Simulation summary

Calculations on Rb2PdI2Br2 (Pmm2, no. 25) with r²SCAN+rVV10 yield an avg. Bader charge (Rb) of 0.84 e, an avg. Bader charge (Pd) of 0.30 e, an avg. Bader charge (I) of -0.41 e and an avg. Bader charge (Br) of -0.58 e.
With r²SCAN, we obtain for Y2Pd6As3 (P-62m) an avg. Bader charge (Y) of 1.83 e, an avg. Bader charge (Pd) of -0.41 e and an avg. Bader charge (As) of -0.41 e.
With r²SCAN+rVV10, we obtain for Li2BaGeSe3S (Cm) an avg. Bader charge (Li) of 0.89 e, an avg. Bader charge (Ba) of 1.47 e, an avg. Bader charge (Ge) of 1.17 e, an avg. Bader charge (Se) of -1.08 e and an avg. Bader charge (S) of -1.18 e.
Calculations on LiSnS2 (R-3m) with r²SCAN yield an avg. Bader charge (Li) of 0.90 e, an avg. Bader charge (Sn) of 1.35 e and an avg. Bader charge (S) of -1.12 e.
Calculations on Zr4CoN2 (Cmcm, no. 63) with r²SCAN yield an avg. Bader charge (Zr) of 1.49 e, an avg. Bader charge (Co) of -2.08 e and an avg. Bader charge (N) of -1.95 e.
With r²SCAN+rVV10, we obtain for RbKMnS3 (P-1) an avg. Bader charge (Rb) of 0.82 e, an avg. Bader charge (K) of 0.83 e, an avg. Bader charge (Mn) of 1.17 e and an avg. Bader charge (S) of -0.94 e.
With r²SCAN+U, we obtain for Tl3Ni2PaO6 (C2/m) an avg. Bader charge (Tl) of 0.66 e, an avg. Bader charge (Ni) of 1.29 e, an avg. Bader charge (Pa) of 2.87 e and an avg. Bader charge (O) of -1.24 e.
With r²SCAN+rVV10, we obtain for Ca3BiAs (Pmmn, no. 59) an avg. Bader charge (Ca) of 1.39 e, an avg. Bader charge (Bi) of -2.05 e and an avg. Bader charge (As) of -2.11 e.
Calculations on ZrNi2Pt (Cmcm, no. 63) with r²SCAN yield an avg. Bader charge (Zr) of 1.75 e, an avg. Bader charge (Ni) of -0.28 e and an avg. Bader charge (Pt) of -1.19 e.
With r²SCAN, we obtain for RbNaF2 (P4/nmm) an avg. Bader charge (Rb) of 0.89 e, an avg. Bader charge (Na) of 0.88 e and an avg. Bader charge (F) of -0.89 e.
With r²SCAN, we obtain for HfTi4N6 (Cmcm, no. 63) an avg. Bader charge (Hf) of 2.39 e, an avg. Bader charge (Ti) of 1.97 e and an avg. Bader charge (N) of -1.71 e.
Calculations on CaAgZn4 (F-43m) with r²SCAN yield an avg. Bader charge (Ca) of 1.32 e, an avg. Bader charge (Ag) of -0.38 e and an avg. Bader charge (Zn) of -0.24 e.
Calculations on RuCuZn6 (Cmmm) with r²SCAN yield an avg. Bader charge (Ru) of -0.60 e, an avg. Bader charge (Cu) of -0.13 e and an avg. Bader charge (Zn) of 0.12 e.
Calculations on Zr2SiAsSe2 (P-4m2, no. 115) with r²SCAN+rVV10 yield an avg. Bader charge (Zr) of 1.75 e, an avg. Bader charge (Si) of -0.35 e, an avg. Bader charge (As) of -0.95 e and an avg. Bader charge (Se) of -1.10 e.
With r²SCAN, we obtain for Hf6NiBi2 (P-62m, no. 189) an avg. Bader charge (Hf) of 0.91 e, an avg. Bader charge (Ni) of -2.11 e and an avg. Bader charge (Bi) of -1.66 e.
With r²SCAN+rVV10, we obtain for AgAlBrCl3 (P1) an avg. Bader charge (Ag) of 0.57 e, an avg. Bader charge (Al) of 2.43 e, an avg. Bader charge (Br) of -0.69 e and an avg. Bader charge (Cl) of -0.77 e.
Calculations on MgAlSi (P4/nmm, no. 129) with r²SCAN yield an avg. Bader charge (Mg) of 1.55 e, an avg. Bader charge (Al) of 1.49 e and an avg. Bader charge (Si) of -3.04 e.
Calculations on CsK2Ag3P2 (R-3m) with r²SCAN+rVV10 yield an avg. Bader charge (Cs) of 0.72 e, an avg. Bader charge (K) of 0.77 e, an avg. Bader charge (Ag) of -0.10 e and an avg. Bader charge (P) of -0.99 e.
Calculations on AgAu2Bi2 (P4/mbm) with r²SCAN yield an avg. Bader charge (Ag) of 0.12 e, an avg. Bader charge (Au) of -0.58 e and an avg. Bader charge (Bi) of 0.52 e.
Calculations on SmAuIn (P-62m, no. 189) with r²SCAN yield an avg. Bader charge (Sm) of 1.57 e, an avg. Bader charge (Au) of -1.56 e and an avg. Bader charge (In) of -0.02 e.
Calculations on La5Si3 (P63/mcm) with r²SCAN yield an avg. Bader charge (La) of 1.19 e and an avg. Bader charge (Si) of -1.96 e.
Calculations on ScMg2Cu (Cmcm, no. 63) with r²SCAN yield an avg. Bader charge (Sc) of 1.30 e and an avg. Bader charge (Cu) of -3.19 e.
Calculations on Ca2Rh4Ge3Sb (P-4m2, no. 115) with r²SCAN yield an avg. Bader charge (Ca) of 1.44 e, an avg. Bader charge (Rh) of -0.82 e, an avg. Bader charge (Ge) of 0.05 e and an avg. Bader charge (Sb) of 0.23 e.
With r²SCAN, we obtain for Ba3TmRu2O9 (P63/mmc) an avg. Bader charge (Ba) of 1.61 e, an avg. Bader charge (Tm) of 2.16 e, an avg. Bader charge (Ru) of 1.94 e and an avg. Bader charge (O) of -1.21 e.